The W_In-V_In complex in c-indium oxide (charge +1, spin 1/2, on the In site with 6 O at a mean 2.18 Å and the In site with 6 O at a mean 2.19 Å, about C1 symmetry, nucleus: In with 6 O at 2.13 to 2.22 Å, 4.15 Å from the atom with the most spin) was studied in DD-PBE0 on HSE06 geometries (remark: this charge is never the stable one), where its NQCC of ¹¹⁵In equals 166 MHz and its spin density integrated over the atom's Voronoi cell equals 0.000 electrons.